Computed values

RPBE at r2SCAN's lattice predicts that an interstitial hydrogen atom adjacent to carbon incorporated on the silicon sublattice (H_i–C_Si) in zinc-blende SiGe in F-43m, #216 (atomically ordered alloy, C_3v-symmetric defect with q = 0) has a H–C bond length at the defect (64-site supercell, single k-point) of 1.115 Å.